Simulation summary

formula, space group, system, method, remark, result
PdAuSnSb, -, "(11-20)-cut slab, about 8 Å thick, with Si for the outermost Sn", DFT-PBEsol, -, density of states within about 0.2 eV of the Fermi level 0.380 states/eV per atom
MoAlSb(100), "I4mm, tetragonal", 5.2 Å film, DFT-PBEsol, -, density of states within about 0.2 eV of the Fermi level 0.893 states/eV per atom
Hf2Ir(001), "I4/mmm, tetragonal", 5.2 Å film, DFT-PBEsol, -, density of states within about 0.2 eV of the Fermi level 0.775 states/eV per atom
ScPd5Ag2, -, "(100) film, about 8 Å thick ({110} on the underlying tetragonal axes)", HSE12, -, density of states within about 0.2 eV of the Fermi level 0.226 states/eV per atom
InSn3(100), "I4/mmm, tetragonal", 7.0 Å film, DFT-HSE06, doubtful, density of states within about 0.2 eV of the Fermi level 0.574 states/eV per atom
YSc4Hf(110), "Amm2, orthorhombic", 8.3 Å film, SCAN+rVV10, -, density of states within about 0.2 eV of the Fermi level 1.724 states/eV per atom
Ag4Zn(100), "C2/m, monoclinic", 9.5 Å film, HSEsol, -, density of states within about 0.2 eV of the Fermi level 0.249 states/eV per atom
Sr2Ag2In(101), "P4/mbm, tetragonal", 9.4 Å film, DFT-r2SCAN, -, density of states within about 0.2 eV of the Fermi level 0.610 states/eV per atom
Pd4Au, "Immm, orthorhombic", -, optPBE-vdW, -, density of states within about 0.2 eV of the Fermi level 1.831 states/eV per atom
TaNb2VN4(11-20), "P3m1, trigonal", 7.2 Å film, DFT-r2SCAN, doubtful, density of states within about 0.2 eV of the Fermi level 0.220 states/eV per atom; spin polarisation near the Fermi level 4.05 %; largest spin moment on one atom 1.173 μB
V3Cr2, I4/mmm, "(001) surface, 14.5 Å film", DFT-PBEsol, -, density of states within about 0.2 eV of the Fermi level 1.077 states/eV per atom
Cu3In(100), "I4/mmm, tetragonal", 3.8 Å film, DFT-PBEsol, -, density of states within about 0.2 eV of the Fermi level 0.462 states/eV per atom
Ti2WB2(100), "P4/mbm, tetragonal", 9.0 Å film, r²SCAN+D3(BJ)-ATM, -, density of states within about 0.2 eV of the Fermi level 0.542 states/eV per atom
Ge2Si2C, "Cm, monoclinic", -, vdW-DF3-opt1, -, density of states within about 0.2 eV of the Fermi level 0.049 states/eV per atom
Ba2MoO4, I4/mmm, -, DFT-r2SCAN, -, density of states within about 0.2 eV of the Fermi level 0.391 states/eV per atom
CaLa2Ir, R-3m, "(11-20) surface, 4.1 Å film", BEEF-vdW, -, density of states within about 0.2 eV of the Fermi level 1.246 states/eV per atom
TiIr5, Cmmm, -, DFT-r2SCAN, -, density of states within about 0.2 eV of the Fermi level 0.773 states/eV per atom
ScPdIn2, Cmcm, -, HSE12s, -, density of states within about 0.2 eV of the Fermi level 0.333 states/eV per atom
Ti4Ru5Al(101), "P4/mmm, tetragonal", 11.9 Å film, vdW-DF3-opt1, -, density of states within about 0.2 eV of the Fermi level 0.425 states/eV per atom
WSnS3Se(110), "Imm2, orthorhombic", 10.2 Å film, DFT-r2SCAN, -, density of states within about 0.2 eV of the Fermi level 0.332 states/eV per atom
Sr2AgAl, "P21/m, monoclinic", -, HSE12s, -, density of states within about 0.2 eV of the Fermi level 0.519 states/eV per atom
MnAuAg(110), "I4mm, tetragonal", 11.8 Å film, r²SCAN+rVV10, doubtful, density of states within about 0.2 eV of the Fermi level 0.384 states/eV per atom
CaPd2Sn, -, "(100)-cut slab, about 8 Å thick (on the ordered crystal's own axes), with Pb for the outermost Sn", HISS, -, density of states within about 0.2 eV of the Fermi level 0.445 states/eV per atom
Ca3Mg2Al7, C2/m, "(100) surface, 13.8 Å film", MS-B86bl, -, density of states within about 0.2 eV of the Fermi level 0.405 states/eV per atom
Pd2Au3CuSn6(10-10), "P-3m1, trigonal", 3.6 Å film, DFT-HSE06, -, density of states within about 0.2 eV of the Fermi level 0.502 states/eV per atom
ZrNbCAs(11-20), "P-3m1, trigonal", 6.7 Å film, HSE12s, -, density of states within about 0.2 eV of the Fermi level 0.333 states/eV per atom
NiBiTe(110), "Pmn21, orthorhombic", 12.7 Å film, rVV10, -, density of states within about 0.2 eV of the Fermi level 0.606 states/eV per atom
TiCoNiCu, -, "(110)-cut slab, about 8 Å thick, with Mo for the outermost Cu", DFT-HSE06, -, density of states within about 0.2 eV of the Fermi level 0.557 states/eV per atom
Au7Cu2(10-10), "P-62m, hexagonal", 6.7 Å film, r²SCAN+D3(BJ), -, density of states within about 0.2 eV of the Fermi level 0.271 states/eV per atom
Mn6Ge2P(10-10), "P-62m, hexagonal", 5.5 Å film, r²SCAN+rVV10, -, density of states within about 0.2 eV of the Fermi level 0.619 states/eV per atom; spin polarisation near the Fermi level -18.18 %; largest spin moment on one atom 3.765 μB
Y3PSb2(110), "I4/mmm, tetragonal", 11.9 Å film, DFT (LDA), -, density of states within about 0.2 eV of the Fermi level 0.119 states/eV per atom
TaMoN, P4/nmm, -, optB88-vdW, -, density of states within about 0.2 eV of the Fermi level 0.276 states/eV per atom